Computed values

With r²SCAN, we obtain for ThP2O7 (thorium pyrophosphate) [No. 11] an electronic contribution to the dielectric constant from r2SCAN of 2.55. With r²SCAN, we obtain for ordered AuBr0.75Cl0.25 [No. 35] an electronic contribution to the dielectric constant from r2SCAN of 5.38. Calculations on CuZn2GaTe4 [No. 121] with r²SCAN yield an electronic contribution to the dielectric constant from r2SCAN of 9.40. Calculations on Ca2C [Fm-3m] with r²SCAN yield an electronic contribution to the dielectric constant from r2SCAN of 10.27. With r²SCAN, we obtain for Li2HfS3 [Immm] an electronic contribution to the dielectric constant from r2SCAN of 6.78. Calculations on Na3AgBi2O6 [No. 5] with r²SCAN yield an electronic contribution to the dielectric constant from r2SCAN of 5.70. Calculations on GeCl2 [Fdd2] with r²SCAN yield an electronic contribution to the dielectric constant from r2SCAN of 4.01. With r²SCAN, we obtain for LuOBr (lutetium oxybromide) [No. 129] an electronic contribution to the dielectric constant from r2SCAN of 4.02. With r²SCAN, we obtain for Sr2SbI [P63/mmc] an electronic contribution to the dielectric constant from r2SCAN of 5.64. With r²SCAN, we obtain for Cu3SbS3 [No. 148] an electronic contribution to the dielectric constant from r2SCAN of 9.64. With r²SCAN, we obtain for ThZr2O6 [No. 15] an electronic contribution to the dielectric constant from r2SCAN of 4.65. With r²SCAN, we obtain for SbSBr [Pnma] an electronic contribution to the dielectric constant from r2SCAN of 7.34. Calculations on FrRbHfF6 [Cm] with r²SCAN yield an electronic contribution to the dielectric constant from r2SCAN of 1.97. Calculations on LaSbOSe2 [No. 13] with r²SCAN yield an electronic contribution to the dielectric constant from r2SCAN of 9.19. With r²SCAN, we obtain for CsPbAs [No. 186] an electronic contribution to the dielectric constant from r2SCAN of 10.06. With r²SCAN, we obtain for Hf3(BO3)4 [I432] an electronic contribution to the dielectric constant from r2SCAN of 3.77. Calculations on LiTlPo [No. 62] with r²SCAN yield an electronic contribution to the dielectric constant from r2SCAN of 12.89. With r²SCAN, we obtain for Ba3Hf2O7 [No. 139] an electronic contribution to the dielectric constant from r2SCAN of 4.16. With r²SCAN, we obtain for CsMg4P3 [P4/mmm] an electronic contribution to the dielectric constant from r2SCAN of 5.88. With r²SCAN, we obtain for Sr2MgPoO6 [No. 146] an electronic contribution to the dielectric constant from r2SCAN of 3.73. With r²SCAN, we obtain for LiGe2N3 [Cc] an electronic contribution to the dielectric constant from r2SCAN of 4.92. Calculations on Ba4CaCdBi4 [No. 23] with r²SCAN yield an electronic contribution to the dielectric constant from r2SCAN of 10.01. Calculations on PtRhO3F [No. 6] with r²SCAN yield an electronic contribution to the dielectric constant from r2SCAN of 14.96. Calculations on Pd3S4Br2 [No. 12] with r²SCAN yield an electronic contribution to the dielectric constant from r2SCAN of 11.05.